Simulation summary

We ran harmonic transition-state theory on RPBE//rev-vdW-DF2 on the reaction CH3NCH2* → CH3NCH* + H* on Ni/Si-terminated NiSi(010) (axes b < a < c) and found that its log10 of the rate constant of the forward reaction in s⁻¹ at 200 °C is 4.9, its log10 of the rate constant of the forward reaction in s⁻¹ at 300 °C is 6.4, its log10 of the rate constant of the forward reaction in s⁻¹ at 400 °C is 7.5, its log10 of the reverse rate constant in s⁻¹ at 300 °C, per site at unit coverages is 6.8 and its log10 of the reactive sticking coefficient at 300 °C is -0.1.

When an F atom (in F4W; bonded to W, and to Si of the surface) of reacted WF6 (split into F4W (on N and Si) and 2 × F (on Si)) on bare β-Si3N4(0001) (coverage 0.67 per nm²) is calculated with HSE06 ΔSCF on r2SCAN+rVV10 geometries (remark: its lab check passed, but had no case like this; the surface is metastable, as it has a lower form; other products may be lower), the F 1s binding energy (referenced to the vacuum level of the adsorbate-free surface, calibrated to one measured line) is 693.33 eV.

When Na at the B position in c-boron nitride (charge -2, no free-carrier scattering, 1e20 defects/cm³) is calculated with HSE06 (partly with r2SCAN force constants) + T-matrix and Boltzmann transport (remark: the same calculation in r2SCAN missed its lab check on dopants that give free carriers; the defect's scattering is probably a little low), the phonon thermal conductivity at room temperature with mean free paths limited to 20 nm by boundary scattering is 55.2 W/(m K), the phonon thermal conductivity at room temperature with mean free paths limited to 100 nm by boundary scattering is 129 W/(m K) and the phonon thermal conductivity at room temperature with mean free paths limited to 1000 nm by boundary scattering is 221 W/(m K).

We ran r2SCAN on HSE06 geometries on a Mg–N defect pair (Mg(Si)–N(O)) in α-quartz silica (P3221, no. 154) (charge +2, spin 1/2, about C1 symmetry, nucleus: Mg with 4 O at 1.82 to 2.14 Å, part of the defect, 2.88 Å from the atom with the most spin) (remark: the sign means little, as η is near 1) and found that its e²qQ/h for ²⁵Mg is 17.2 MHz.

We ran rev-vdW-DF2 on CH2NC(ads) on IrSi(011) (b < a < c setting) with outermost Si layer (remark: this method missed its lab check) and found that its ΔEf (vs. CH4(g), NH3(g), H2(g)) is 2.85 eV.

We ran scalar-relativistic r2SCAN on an isolated Br⁰–Ir⁰ atom pair (lowest electronic state found, spin-unrestricted) and found that its 2M_S at R = 0.35 Å is 0.00, its 2M_S at R = 0.4 Å is 0.00, its 2M_S at R = 0.45 Å is 0.00, its 2M_S at R = 0.5 Å is 0.00, its 2M_S at R = 0.6 Å is 0.00 and its 2M_S at R = 0.7 Å is 0.00.

We ran ωB97M-V//ωB97X-D3(BJ) on the gas-phase dissociation WF6(SMe2)⁺ (in loosely held pieces) → WF5(SMe2)⁺ + F (remark: not checked against measurements) and found that its 0 K dissociation energy is 3.35 eV.

When the etch step (*Si)2(*SiH)GeH + HCl(g) → (*Si)(*SiH)GeHCl + *SiH (HCl breaking the Ge-Si back bond) on Si0.5Ge0.5(100)-(2×1), with one H on each dimer atom (at a site where one Ge atom starts bonded to H at 1.54, Si at 2.40, Si at 2.41, Si at 2.44 Å, 1.22 nm² cell) is calculated with RPBE//r2SCAN+rVV10 (remark: not checked against measurements; one random arrangement of the alloy), the binding energy of the reactant on the surface before reaction (negative if bound) is 0.14 eV and the reaction energy ΔE = E(product) − E(separated reactants), most favorable site found is 0.42 eV.

We ran r2SCAN+rVV10 on an anatase TiO2 supercell of 8 formula units with 2 Al and 2 Sb substituting for Ti (lowest arrangement found, stress-free, space group C2/m) (remark: not checked against measurements) and found that its largest O displacement magnitude u_max from ideal positions is 0.07 Å.

We ran r2SCAN+rVV10 on a Cl atom (bonded to 3 Ta of the surface) of reacted HCl (split into Cl (on Ta) and H (on Ta)) on bare Ta(110) (coverage 0.81 per nm²) (remark: other products may be lower) and found that its shortest Cl(adsorbate)–Ta(surface) bond length is 2.53 Å, its d_max(Cl–Ta_surf) is 2.70 Å and its height h above the top non-H atom of the adsorbate-free slab is 1.8 Å.

When an In atom (neighbours O at 2.13, 2.19, 2.22, 2.23, 2.23 and 2.29 Å; nearest metal Ga at 3.09 Å; 4.83 Å from the defect) at an O vacancy (charge +1; the missing O was bonded to 1 In and 2 Ga; nearest metals Ga at 1.7 Å, Ga at 1.7 Å, In at 2.6 Å, In at 3.6 Å and In at 3.9 Å) in amorphous InGaO_x (In/Ga = 1/1) is calculated with HSE06 on r2SCAN geometries (remark: not checked against measurements; a learned potential made the glass; this method's Ga and In couplings were 30 to 70% too small in two measured radicals; the isotropic part lacks core polarization; this form is never the stable one in HSE06), the isotropic part of the ¹¹⁵In hyperfine tensor is 62.0 MHz, the principal value of A(¹¹⁵In) with the smallest magnitude is 60.2 MHz, the ¹¹⁵In hyperfine interaction along the principal axis of second-strongest coupling is 60.5 MHz and the principal value of A(¹¹⁵In) with the largest magnitude is 65.4 MHz.

We ran HISS + transition-state theory with r2SCAN prefactors on interstitial H in amorphous Ga-Zn oxide (Ga:Zn = 5:1) (174-atom sample no. 8) (remark: a learned potential made the glass; the activation energy is too high, to judge by measurements) and found that its activation energy of diffusion for the defect in the +1 charge state, 100–400 °C is 1.42 eV and its common logarithm of the pre-exponential diffusion constant D₀ in cm² s⁻¹, charge state +1, 100 to 400 °C is -1.0.

When a Ga atom (neighbours O at 1.81, 1.82 and 1.83 Å; nearest metal Ga at 2.75 Å; 1.76 Å from the defect) at an O vacancy (charge +1; the missing O was bonded to 2 Ga and 1 Zn; nearest metals Ga at 1.8 Å, Ga at 1.8 Å, Zn at 2.7 Å, Ga at 3.5 Å and Zn at 3.5 Å) in amorphous 2:3:1 indium-gallium-zinc oxide is calculated with HSE06 on r2SCAN geometries (remark: a learned potential made the glass; this form is never the stable one in HSE06), the s-projected atomic spin population (PAW sphere) is 0.036 electrons, the p-orbital spin population in the atom's PAW sphere is 0.079 electrons and the d-projected spin population within the atomic PAW sphere is 0.016 electrons.

We ran PBE0-D3(BJ)//ωB97X-D3(BJ) on gaseous BN (name: boron mononitride) (remark: this method's mean absolute error is over its lab check's limit) and found that its adiabatic electron affinity EA_ad is 2.91 eV.

When Al on Ga's site next to interstitial N in wurtzite GaN (P63mc) (charge +2, spin 1/2, about C1 symmetry, nucleus: Al with 4 N at 1.84 to 1.91 Å, part of the defect, 1.91 Å from the atom with the most spin) is calculated with r2SCAN on HSE06 geometries (remark: the isotropic part lacks core polarization), the ²⁷Al isotropic hyperfine coupling constant is 6.75 MHz and the axial hyperfine coupling constant b of ²⁷Al with A∥ = a + 2b is 3.00 MHz.

When an In atom (bonded to 6 O; 3.89 Å from the defect) at an O vacancy (charge +2; the missing O was bonded to 1 Ga and 2 Zn; nearest metals Zn at 2.4 Å, Zn at 2.5 Å, Ga at 2.7 Å, In at 2.9 Å and Ga at 3.4 Å) in amorphous 5:1:3 indium-gallium-zinc oxide is calculated with r²SCAN (remark: not checked against measurements; a learned potential made the glass; without the cell's charged background, about 0.2 eV higher per unit of positive charge; with the core hole its sign may differ), the ΔEB(In 1s, initial state) with respect to the pristine-film In average is -0.30 eV and the initial-state indium 1s core-electron binding energy minus that of the same atom without the defect is 0.05 eV.

We ran LAK ΔSCF on r2SCAN geometries on an O atom (neighbours Zn at 1.99 Å (which has 4 O), In at 2.14 Å (6 O), In at 2.17 Å (6 O), In at 2.17 Å (5 O)) in amorphous In-Zn oxide (In:Zn = 1:2) (defect-free, quenched sample 1) (remark: not checked against measurements; a learned potential made the glass) and found that its O 1s core-level binding energy shift relative to the O average in the defect-free film is 0.25 eV.

We ran r2SCAN+rVV10 on Y-doped wurtzite Al0.75Sc0.25N with Y on 8.33% of cation sites ((0001) film at -1% biaxial strain, one quasi-random Al32Sc12Y4N48 cell, single domain) (remark: not checked against measurements) and found that its stiffness matrix element C11 is 300 GPa, its stiffness matrix element C12 is 157 GPa, its stiffness matrix element C13 is 130 GPa, its stiffness matrix element C33 is 243 GPa and its stiffness matrix element C44 is 88 GPa.

We ran DFT-LDA on Ce-doped o-ZrO2 (Pca2₁) at 12.5% cation substitution with clustered dopants (stress-free, Zr28Ce4O64 cell, single domain, axis 1 the long one and 3 along the polarization as counted from fluorite) (remark: not checked against measurements) and found that its piezo coefficient d33 is -4.3 pm/V, its piezo coefficient d31 is 0.9 pm/V, its piezo coefficient d32 is -2.8 pm/V, its piezo coefficient d15 is -0.6 pm/V, its piezo coefficient d24 is 9.9 pm/V and its effective d33,f of a film clamped by its substrate, along c is -5.02 pm/V.

When an unsupported nanowire of diameter 0.43 nm with its axis along [100], made of RhSi (rhodium silicide) (Pnma, no. 62) (6 atoms per repeat, as Rh3Si3) is calculated with PBEsol on rescaled r2SCAN geometries (remark: not checked against measurements; partly reconstructed from the ideal cut), the formation energy per atom relative to the parent bulk crystal at 0 K is 1.740 eV atom⁻¹ and the effective surface energy γ_eff at 0 K (excess energy per nominal area) is 2.23 J/m2.

We ran r2SCAN with semicore states on an O atom (bonded to 1 In and 2 Ga at 1.85 to 2.18 Å) in amorphous InGaO_x (In/Ga = 1/2) (defect-free, quenched sample 1) (remark: such values missed their lab check; a learned potential made the glass) and found that its ¹⁷O C_Q is 4.94 MHz.

When Cr(CO)6 on the hydroxylated (-111) facet of monoclinic-phase ZrO2 bearing 4.5 bridging OH nm⁻² (coverage 0.75 per nm², intact) is calculated with r2SCAN+rVV10, the d_min(O_ads-Zr_surf) is 2.62 Å and the largest Δd(Cr-C) on adsorption is -0.025 Å.

We ran r²SCAN on a substrate-free layer, 0.46 nm thick, parallel to the (111) plane of TiAl (titanium aluminide) (P4/mmm, no. 123) (indices of the four-atom cell, 2 atomic layers) (remark: a lower magnetic state may have been missed; magnetic here, unlike the bulk, perhaps spuriously) and found that its largest local magnetic moment on any atom is 1.19 μB, its minimum local magnetic moment (negative if antiparallel to the largest) is -0.01 μB and its sum of local magnetic moments per 4-atom cell is 2.36 μB.

When gaseous W(vinyl)Cl4 (name: tetrachloro(vinyl)tungsten) is calculated with ωB97M-V//ωB97X-D3(BJ) (remark: not checked against measurements), the IP_ad is 8.32 eV.